Relaxed structures from a DFT study of S on C's site at the C core of the Lomer edge dislocation in SiC (F-43m)

They can include metastable forms and reference structures, such as a clean host or a free molecule. Learned potentials proposed many of the starting structures, and made any amorphous part.

The defect in the dipole's cell (C279SSi280, charge +2), relaxed in r2SCAN:
560
Lattice="15.3561 -15.482 -1.5404 15.3562 15.482 1.5401 0 0 12.3218" pbc="T T T"
Si 15.311 -13.822 0.001
C 13.913 -12.655 0
C 16.963 -12.73 0
Si 18.812 -9.458 0
Si 15.739 -9.402 0
Si 12.735 -9.317 0
Si 9.729 -9.201 0.001
C 20.422 -8.366 0
C 14.274 -8.265 0
C 17.307 -8.31 0
C 8.188 -8.192 0
C 11.27 -8.205 0
Si 6.651 -5.159 0.001
Si 9.725 -5.159 0
Si 12.73 -5.071 0
Si 21.715 -5.064 0
Si 25.373 -5.065 0
Si 15.715 -4.992 0
Si 18.766 -4.962 0
C 8.188 -4.174 0.001
C 5.18 -4.056 0.001
C 11.196 -4.057 0
C 14.16 -3.905 0
C 17.2 -3.859 0
C 20.306 -3.797 0
C 26.782 -3.798 0
S 23.544 -3.674 0
Si 7.038 -1.038 0.001
Si 9.338 -1.04 0
Si 4.176 -0.679 0.001
Si 12.199 -0.679 0
Si 1.125 -0.584 0.001
Si 15.251 -0.584 0
Si 18.353 -0.514 0
Si 28.734 -0.514 0
Si 21.544 -0.328 0
Si 25.544 -0.328 0
C 15.064 -14.909 1.541
Si 14.071 -11.563 1.541
Si 17.116 -11.638 1.541
C 18.753 -10.568 1.542
C 15.661 -10.493 1.541
C 12.677 -10.373 1.541
Si 8.188 -7.179 1.541
Si 11.271 -7.184 1.541
Si 14.281 -7.197 1.541
Si 17.308 -7.202 1.542
C 6.641 -6.174 1.541
C 9.734 -6.174 1.541
C 12.777 -6.117 1.541
C 15.783 -6.083 1.541
C 18.856 -6.082 1.542
Si 8.188 -3.173 1.541
Si 5.252 -3.015 1.541
Si 11.124 -3.016 1.541
Si 14.038 -2.822 1.541
Si 17.089 -2.758 1.544
C 6.771 -2.046 1.541
C 9.604 -2.047 1.541
C 3.928 -1.758 1.541
C 12.447 -1.758 1.541
C 15.467 -1.671 1.541
C 18.564 -1.614 1.541
C 28.523 -1.614 1.541
Si 6.23 1.43 1.541
Si 10.145 1.43 1.541
Si 3.043 1.593 1.541
Si 13.332 1.593 1.541
Si 16.42 1.66 1.541
Si 19.438 1.766 1.542
Si 27.649 1.766 1.542
Si 22.255 2.101 1.544
Si 24.832 2.1 1.544
C 8.187 2.406 1.541
C 4.775 2.652 1.541
C 11.6 2.652 1.541
C 14.768 2.752 1.54
C 17.818 2.827 1.54
C 20.701 3.052 1.541
C 26.387 3.052 1.541
C 23.544 3.332 1.542
Si 6.615 5.926 1.541
Si 9.76 5.926 1.541
Si 12.919 6.024 1.541
Si 15.992 6.08 1.541
Si 18.997 6.165 1.541
Si 22.003 6.281 1.541
C 8.188 7.1 1.541
C 11.309 7.116 1.541
C 14.424 7.172 1.541
C 17.457 7.217 1.541
C 20.461 7.277 1.541
Si 19.002 10.411 1.541
Si 12.965 10.52 1.541
Si 16.016 10.49 1.541
C 14.531 11.623 1.541
C 17.571 11.577 1.541
Si 20.398 -7.244 1.556
C 21.968 -6.062 1.557
Si 20.241 -2.666 1.557
Si 26.846 -2.666 1.557
C 21.766 -1.45 1.559
C 25.322 -1.451 1.559
Si 23.544 -2.32 1.769
Si 15.313 -13.821 3.082
C 13.916 -12.652 3.082
C 16.964 -12.729 3.081
Si 18.815 -9.456 3.085
Si 15.741 -9.401 3.082
Si 12.736 -9.316 3.081
Si 9.729 -9.2 3.081
C 20.424 -8.367 3.089
C 14.275 -8.264 3.081
C 17.309 -8.309 3.082
C 8.188 -8.191 3.081
C 11.271 -8.204 3.081
Si 6.65 -5.159 3.081
Si 9.725 -5.159 3.081
Si 12.733 -5.071 3.081
Si 15.725 -4.99 3.082
Si 18.807 -4.953 3.085
Si 21.946 -4.872 3.093
Si 25.141 -4.872 3.093
C 8.188 -4.174 3.081
C 5.178 -4.057 3.081
C 11.197 -4.057 3.081
C 14.164 -3.906 3.081
C 17.214 -3.861 3.081
C 20.334 -3.79 3.084
C 26.753 -3.79 3.084
C 23.544 -3.673 3.099
Si 7.038 -1.039 3.081
Si 9.338 -1.04 3.081
Si 4.176 -0.679 3.081
Si 12.198 -0.679 3.081
Si 1.126 -0.584 3.082
Si 15.249 -0.584 3.082
Si 18.349 -0.512 3.085
Si 28.739 -0.512 3.084
Si 21.521 -0.324 3.107
Si 25.567 -0.324 3.106
C 5.894 0.376 3.081
C 10.481 0.376 3.081
C 2.795 0.512 3.081
C 13.58 0.512 3.081
C 16.668 0.573 3.081
C 19.757 0.677 3.085
C 27.331 0.677 3.085
C 22.725 1.079 3.084
C 24.362 1.078 3.084
Si 8.187 3.567 3.081
Si 4.901 3.753 3.082
Si 11.474 3.752 3.082
Si 14.615 3.843 3.082
Si 17.661 3.919 3.081
Si 20.609 4.107 3.082
Si 26.478 4.107 3.082
Si 23.544 4.299 3.082
C 6.594 4.778 3.082
C 9.781 4.777 3.082
C 12.977 4.914 3.082
C 16.07 4.989 3.081
C 19.054 5.11 3.081
C 22.013 5.274 3.081
C 25.075 5.275 3.081
Si 8.188 8.242 3.079
Si 11.334 8.237 3.096
Si 14.423 8.279 3.083
Si 17.451 8.285 3.081
Si 20.461 8.299 3.081
C 9.764 9.42 3.097
C 12.875 9.4 3.083
C 15.948 9.399 3.081
C 18.955 9.366 3.081
Si 14.642 12.724 3.084
Si 17.693 12.66 3.082
C 16.264 13.811 3.081
C 15.065 -14.908 4.621
Si 14.073 -11.562 4.621
Si 17.118 -11.637 4.622
C 18.755 -10.567 4.623
C 15.663 -10.491 4.622
C 12.678 -10.372 4.621
Si 8.188 -7.179 4.621
Si 11.272 -7.183 4.621
Si 14.284 -7.196 4.621
Si 17.318 -7.197 4.622
Si 20.427 -7.209 4.624
Si 23.544 -7.211 4.622
C 6.641 -6.174 4.621
C 9.735 -6.174 4.621
C 12.778 -6.117 4.621
C 15.787 -6.083 4.621
C 18.865 -6.077 4.621
C 21.989 -6.033 4.619
Si 8.188 -3.173 4.621
Si 5.252 -3.016 4.621
Si 11.124 -3.016 4.621
Si 14.039 -2.822 4.622
Si 17.091 -2.759 4.623
Si 20.246 -2.66 4.628
Si 26.841 -2.66 4.628
C 6.771 -2.047 4.621
C 9.604 -2.047 4.621
C 3.929 -1.759 4.621
C 12.447 -1.759 4.621
C 15.465 -1.672 4.621
C 18.558 -1.611 4.622
C 28.529 -1.611 4.622
C 21.765 -1.47 4.625
C 25.323 -1.47 4.625
Si 6.231 1.431 4.622
Si 10.144 1.431 4.622
Si 3.045 1.594 4.622
Si 13.331 1.593 4.622
Si 16.419 1.661 4.622
Si 19.435 1.768 4.625
Si 27.653 1.768 4.625
Si 22.255 2.101 4.625
Si 24.832 2.1 4.625
C 8.187 2.406 4.622
C 4.776 2.652 4.622
C 11.599 2.652 4.622
C 14.767 2.753 4.622
C 17.815 2.83 4.622
C 20.7 3.053 4.622
C 26.388 3.053 4.622
C 23.544 3.333 4.622
Si 6.618 5.932 4.623
Si 9.757 5.932 4.623
Si 12.916 6.026 4.625
Si 15.99 6.081 4.622
Si 18.996 6.166 4.621
Si 22.002 6.282 4.621
C 8.188 7.108 4.622
C 11.307 7.115 4.63
C 14.422 7.173 4.623
C 17.456 7.218 4.621
C 20.46 7.278 4.621
Si 18.999 10.411 4.621
Si 12.925 10.529 4.625
Si 16.006 10.492 4.622
C 14.518 11.621 4.621
C 17.567 11.576 4.621
Si 23.544 -2.517 4.656
Si 15.313 -13.821 6.161
C 13.916 -12.652 6.161
C 16.964 -12.73 6.161
Si 15.743 -9.399 6.161
Si 18.821 -9.448 6.161
Si 12.737 -9.316 6.161
Si 9.73 -9.2 6.162
C 20.431 -8.354 6.161
C 14.277 -8.264 6.161
C 17.312 -8.307 6.161
C 8.188 -8.191 6.162
C 11.272 -8.204 6.162
Si 6.65 -5.159 6.162
Si 9.726 -5.159 6.161
Si 12.733 -5.071 6.161
Si 15.727 -4.99 6.161
Si 18.813 -4.95 6.161
Si 21.958 -4.878 6.161
Si 25.129 -4.878 6.161
C 8.188 -4.175 6.161
C 5.178 -4.057 6.162
C 11.197 -4.057 6.161
C 14.165 -3.906 6.161
C 17.215 -3.861 6.161
C 20.337 -3.79 6.161
C 26.75 -3.79 6.161
C 23.544 -3.692 6.161
Si 7.038 -1.039 6.161
Si 9.338 -1.04 6.161
Si 4.177 -0.679 6.162
Si 12.198 -0.679 6.161
Si 1.127 -0.584 6.162
Si 15.249 -0.584 6.161
Si 18.35 -0.511 6.161
Si 28.738 -0.511 6.161
Si 21.54 -0.346 6.161
Si 25.548 -0.346 6.161
C 5.894 0.376 6.162
C 10.48 0.376 6.162
C 2.796 0.512 6.162
C 13.579 0.512 6.161
C 16.666 0.574 6.161
C 19.759 0.676 6.161
C 27.329 0.676 6.161
C 22.725 1.076 6.161
C 24.362 1.076 6.161
Si 8.187 3.569 6.162
Si 4.903 3.755 6.162
Si 11.472 3.755 6.162
Si 14.614 3.845 6.162
Si 17.659 3.92 6.162
Si 20.609 4.109 6.161
Si 26.479 4.109 6.161
Si 23.544 4.301 6.161
C 6.595 4.78 6.163
C 9.779 4.78 6.163
C 12.976 4.915 6.164
C 16.069 4.991 6.162
C 19.053 5.11 6.162
C 22.012 5.276 6.161
C 25.075 5.276 6.161
Si 11.305 8.273 6.164
Si 14.413 8.285 6.162
Si 17.447 8.286 6.162
Si 20.459 8.299 6.161
C 9.743 9.449 6.159
C 12.866 9.405 6.162
C 15.944 9.399 6.161
C 18.953 9.366 6.161
Si 14.641 12.723 6.163
Si 17.693 12.66 6.162
C 16.266 13.811 6.162
C 15.064 -14.91 7.702
Si 14.071 -11.563 7.701
Si 17.117 -11.638 7.7
C 18.755 -10.567 7.699
C 15.662 -10.492 7.701
C 12.678 -10.372 7.701
Si 8.188 -7.179 7.702
Si 11.272 -7.183 7.702
Si 14.284 -7.196 7.701
Si 17.318 -7.197 7.701
Si 20.427 -7.209 7.699
Si 23.544 -7.211 7.701
C 6.641 -6.174 7.702
C 9.735 -6.174 7.702
C 12.778 -6.117 7.702
C 15.787 -6.083 7.702
C 18.865 -6.077 7.701
C 21.989 -6.033 7.704
Si 8.188 -3.173 7.702
Si 5.252 -3.016 7.702
Si 11.124 -3.016 7.702
Si 14.039 -2.822 7.701
Si 17.091 -2.759 7.7
Si 20.246 -2.66 7.695
Si 26.841 -2.66 7.695
Si 23.544 -2.517 7.667
C 6.771 -2.047 7.702
C 9.604 -2.048 7.702
C 3.929 -1.759 7.702
C 12.447 -1.759 7.702
C 15.465 -1.672 7.701
C 18.558 -1.611 7.701
C 28.529 -1.611 7.701
C 21.765 -1.47 7.697
C 25.323 -1.47 7.697
Si 6.231 1.431 7.701
Si 10.143 1.431 7.702
Si 3.045 1.594 7.702
Si 13.33 1.593 7.701
Si 16.419 1.661 7.701
Si 19.435 1.768 7.697
Si 27.653 1.768 7.697
Si 22.255 2.101 7.697
Si 24.832 2.1 7.697
C 8.187 2.406 7.702
C 4.777 2.652 7.702
C 11.598 2.652 7.702
C 14.767 2.752 7.702
C 17.815 2.83 7.701
C 20.7 3.053 7.701
C 26.388 3.053 7.701
C 23.544 3.333 7.7
Si 6.62 5.94 7.702
Si 9.755 5.94 7.702
Si 12.91 6.034 7.702
Si 15.988 6.083 7.702
Si 18.995 6.166 7.702
Si 22.002 6.282 7.702
C 8.188 7.112 7.702
C 11.3 7.128 7.702
C 14.419 7.175 7.702
C 17.455 7.218 7.702
C 20.46 7.278 7.702
Si 18.998 10.411 7.702
Si 12.918 10.532 7.702
Si 16.004 10.492 7.702
C 14.517 11.621 7.702
C 17.566 11.576 7.702
Si 15.311 -13.822 9.241
C 13.913 -12.655 9.242
C 16.963 -12.73 9.241
Si 18.815 -9.456 9.238
Si 15.74 -9.401 9.241
Si 12.735 -9.317 9.242
Si 9.729 -9.201 9.242
C 20.424 -8.367 9.233
C 14.275 -8.265 9.242
C 17.309 -8.309 9.24
C 8.188 -8.192 9.242
C 11.271 -8.205 9.242
Si 6.65 -5.159 9.242
Si 9.725 -5.159 9.242
Si 12.732 -5.071 9.242
Si 15.725 -4.99 9.241
Si 18.807 -4.953 9.237
Si 21.946 -4.873 9.229
Si 25.141 -4.872 9.229
C 8.188 -4.174 9.242
C 5.178 -4.057 9.242
C 11.197 -4.057 9.242
C 14.164 -3.906 9.242
C 17.213 -3.861 9.241
C 20.334 -3.79 9.239
C 26.753 -3.79 9.239
C 23.544 -3.673 9.223
Si 7.038 -1.039 9.242
Si 9.338 -1.04 9.242
Si 4.177 -0.679 9.242
Si 12.198 -0.679 9.241
Si 1.127 -0.584 9.241
Si 15.249 -0.584 9.241
Si 18.349 -0.512 9.238
Si 28.739 -0.512 9.238
Si 21.521 -0.324 9.216
Si 25.566 -0.324 9.216
C 5.894 0.376 9.242
C 10.48 0.376 9.242
C 2.795 0.512 9.242
C 13.579 0.512 9.242
C 16.668 0.573 9.242
C 19.757 0.677 9.238
C 27.33 0.677 9.238
C 22.725 1.079 9.239
C 24.362 1.078 9.239
Si 8.187 3.569 9.241
Si 4.903 3.755 9.241
Si 11.472 3.755 9.241
Si 14.614 3.844 9.241
Si 17.66 3.919 9.241
Si 20.609 4.108 9.241
Si 26.479 4.108 9.241
Si 23.544 4.299 9.241
C 6.595 4.78 9.241
C 9.78 4.78 9.241
C 12.976 4.915 9.239
C 16.07 4.99 9.241
C 19.054 5.11 9.242
C 22.012 5.275 9.242
C 25.075 5.275 9.242
Si 11.305 8.273 9.239
Si 14.413 8.285 9.241
Si 17.447 8.286 9.242
Si 20.46 8.299 9.242
C 9.743 9.449 9.244
C 12.866 9.405 9.241
C 15.944 9.399 9.242
C 18.953 9.366 9.242
Si 14.641 12.723 9.24
Si 17.693 12.66 9.241
C 16.266 13.81 9.242
Si 23.544 -2.321 10.553
C 15.06 -14.911 10.782
Si 14.07 -11.564 10.782
Si 17.115 -11.639 10.781
C 18.753 -10.568 10.78
C 15.66 -10.493 10.782
C 12.677 -10.373 10.782
Si 8.188 -7.179 10.782
Si 11.271 -7.184 10.782
Si 14.281 -7.197 10.782
Si 17.308 -7.202 10.78
Si 20.398 -7.244 10.767
C 6.641 -6.174 10.782
C 9.734 -6.174 10.782
C 12.776 -6.117 10.782
C 15.783 -6.083 10.782
C 18.856 -6.082 10.78
C 21.968 -6.062 10.766
Si 8.188 -3.173 10.782
Si 5.252 -3.015 10.782
Si 11.124 -3.016 10.782
Si 14.038 -2.822 10.781
Si 17.089 -2.759 10.779
Si 20.241 -2.666 10.766
Si 26.846 -2.666 10.766
C 6.772 -2.046 10.782
C 9.604 -2.047 10.782
C 3.928 -1.758 10.782
C 12.447 -1.758 10.782
C 15.467 -1.671 10.782
C 18.564 -1.614 10.782
C 28.523 -1.614 10.782
C 21.766 -1.451 10.764
C 25.322 -1.451 10.764
Si 6.23 1.431 10.782
Si 10.144 1.43 10.782
Si 3.043 1.593 10.782
Si 13.331 1.593 10.782
Si 16.42 1.66 10.782
Si 19.438 1.766 10.78
Si 27.649 1.766 10.78
Si 22.255 2.101 10.779
Si 24.832 2.1 10.779
C 8.187 2.406 10.781
C 4.775 2.652 10.781
C 11.599 2.652 10.781
C 14.768 2.752 10.781
C 17.818 2.827 10.782
C 20.7 3.052 10.781
C 26.387 3.052 10.781
C 23.544 3.332 10.781
Si 6.618 5.932 10.78
Si 9.757 5.932 10.78
Si 12.917 6.026 10.778
Si 15.991 6.081 10.781
Si 18.996 6.165 10.782
Si 22.002 6.281 10.782
C 8.188 7.108 10.781
C 11.308 7.115 10.773
C 14.422 7.172 10.781
C 17.456 7.217 10.782
C 20.461 7.278 10.782
Si 18.999 10.411 10.782
Si 12.925 10.529 10.778
Si 16.006 10.492 10.781
C 14.518 11.621 10.782
C 17.567 11.576 10.782
C 5.893 0.376 12.322
C 10.481 0.376 12.322
C 2.794 0.512 12.322
C 13.581 0.512 12.322
C 16.671 0.572 12.322
C 19.766 0.671 12.322
C 27.321 0.671 12.322
C 22.729 1.082 12.322
C 24.359 1.082 12.322
Si 8.187 3.567 12.322
Si 4.901 3.753 12.322
Si 11.474 3.752 12.321
Si 14.616 3.843 12.322
Si 17.661 3.918 12.322
Si 20.61 4.107 12.322
Si 26.478 4.107 12.322
Si 23.544 4.299 12.322
C 6.594 4.778 12.321
C 9.781 4.777 12.321
C 12.978 4.914 12.321
C 16.071 4.989 12.322
C 19.055 5.109 12.322
C 22.013 5.274 12.322
C 25.075 5.274 12.322
Si 8.187 8.242 12.324
Si 11.334 8.237 12.307
Si 14.423 8.279 12.32
Si 17.451 8.285 12.322
Si 20.461 8.298 12.322
C 9.764 9.42 12.306
C 12.875 9.4 12.321
C 15.948 9.399 12.322
C 18.955 9.366 12.322
Si 14.642 12.724 12.319
Si 17.693 12.66 12.322
C 16.264 13.811 12.322
